Calculated properties

When Mo-site W at the energy barrier top for 1/2[11-1] shear on (112) in Mo [Im-3m] is calculated with RPBE on r2SCAN geometries (remark: not checked against measurements), the segregation energy at the site closest to the fault plane (negative = bound) is 0.085 eV and the segregation energy at the lowest-energy site near the fault (negative = bound) is 0.021 eV.
We ran PBEsol on r2SCAN geometries on Mn substituting for Ni at the (110) antiphase boundary in NiAl [Pm-3m] (fault vector 1/2[1-11], slid laterally off the ideal configuration) (remark: not checked against measurements; this method finds another magnetic state) and found that its segregation energy at the site closest to the fault plane (negative = bound) is -0.073 eV.
When interstitial copper atom at an I₂-type stacking fault on (0001) in GaN [P63mc] (charge state +1) is calculated with r2SCAN (remark: not checked against measurements), the minimum segregation energy over sites in the planar fault, for the side of the polar fault on which the defect has the lower energy, negative if bound to the fault is -0.080 eV.
When substitutional As on the Al site at the (111) intrinsic stacking fault in AlSb [F-43m] (charge state 0) is calculated with HSE06 on r2SCAN geometries (VASP) (remark: not checked against measurements), the segregation energy at the site closest to the fault plane (negative = bound) is -0.116 eV.
When interstitial lithium at a coherent (111) twin boundary in SiC [F-43m] (rotational twin, defect charge q = +1) is calculated with PBEsol on r2SCAN geometries (remark: not checked against measurements), the minimum segregation energy over sites in the planar fault, for the side of the polar fault on which the defect has the lower energy, negative if bound to the fault is 0.121 eV and the dopant segregation energy at the most favorable site near the fault, taken from the side of the polar fault with the lower dopant energy, negative values meaning segregation is favored is 0.011 eV.
When argon interstitial at an intrinsic-type stacking fault with (111) fault plane in Si [Fd-3m] (charge state 0) is calculated with r2SCAN (VASP) (remark: not checked against measurements), the segregation energy for the most stable site in the planar fault, with negative values meaning binding is -1.720 eV.
We ran BEEF-vdW on rescaled rev-vdW-DF2 geometries on one Sb atom filling a single Ni vacancy 1.7 Å beneath the Ni/Si-terminated (111) facet of NiSi (cell edges b₀ < a₀ < c₀, Sb sits off the site in the optimized structure) (remark: the same calculation in rev-vdW-DF2 missed its lab check on pure metals; a host atom moved far off its site; metastable, as the impurity lies over 1 eV lower away from the site; reference state: metastable, as a structure with a displaced host atom lies over 1 eV lower) and found that its seg. energy (ref. like site at depth 4.0 Å, negative favors this site) is -1.37 eV.
We ran PBEsol on rescaled r2SCAN geometries (VASP) on hydrogen interstitial at an intrinsic-type stacking fault with (111) fault plane in Ru [Fm-3m] (remark: not checked against measurements) and found that its segregation energy for the most stable site in the planar fault, with negative values meaning binding is 0.148 eV and its segregation energy at the lowest-energy site near the fault (negative = bound) is 0.017 eV.
When C replacing one Rh atom at a depth of 0.5 Å in Si-terminated RhSi(011) (MnP structure) (cell edges b₀ < a₀ < c₀, C sits off the site in the optimized structure) is calculated with RPBE on rescaled rev-vdW-DF2 geometries (remark: the same calculation in rev-vdW-DF2 missed its lab check on pure metals; reference state: a whole plane shifted sideways, so it may depend on the slab's size), the seg. energy (ref. like site at depth 3.3 Å, negative favors this site) is -0.08 eV.
When Ge on Ir's site at the intrinsic stacking fault on (111) in Ir [Fm-3m] is calculated with RPBE on r2SCAN geometries (remark: not checked against measurements), the segregation energy at the site closest to the fault plane (negative = bound) is -0.244 eV.
We ran r2SCAN on interstitial sodium at a prismatic stacking fault lying in the (11-20) plane of ZnO [P63mc] (shift vector 1/2[1-101], supercell charge +1) (remark: not checked against measurements) and found that its segregation energy for the most stable site in the planar fault, with negative values meaning binding is -1.607 eV.
We ran PBEsol on r2SCAN geometries on Mg_Zn at the (111) CTB in ZnTe [F-43m] (rotational twin, defect charge q = 0) (remark: not checked against measurements) and found that its segregation energy at the site closest to the fault plane (negative = bound) is -0.014 eV.
We ran PBEsol on rescaled r2SCAN geometries (VASP) on Si_As at the (111) CTB in BAs [F-43m] (rotational twin, defect charge q = -1) (remark: not checked against measurements; uncertain by about 0.005 eV from the potential step across the fault) and found that its dopant segregation energy at the site closest to the fault plane, taken from the side of the polar fault with the lower dopant energy, negative values meaning segregation is favored is 0.007 eV and its dopant segregation energy at the most favorable site near the fault, taken from the side of the polar fault with the lower dopant energy, negative values meaning segregation is favored is -0.008 eV.
We ran r2SCAN (VASP) on interstitial hydrogen at a coherent (111) twin boundary in Ge [Fd-3m] (charge state +1) (remark: not checked against measurements) and found that its segregation energy for the most stable site in the planar fault, with negative values meaning binding is -0.097 eV.
When Ge_Zr at the (0001) I2 stacking fault in Zr [P63/mmc] is calculated with PBEsol on r2SCAN geometries (remark: not checked against measurements), the segregation energy at the site closest to the fault plane (negative = bound) is -0.311 eV.
When Y on Al's site at the prismatic stacking fault on (11-20) in AlN [P63mc] (with a shift of 1/2[1-101], charge 0) is calculated with PBEsol on r2SCAN geometries (remark: not checked against measurements), the segregation energy at the site closest to the fault plane (negative = bound) is -0.489 eV.